Calculated properties

zinc-blende InP (F-43m), P on In's site next to Si on In's site, charge +1, atom: P with 3 P at 2.24 to 2.27 Å, part of the defect
functional: r2SCAN
Bader charge of P (ground state): 0.11 e
change in the Bader charge of P (from the perfect crystal): 0.93 e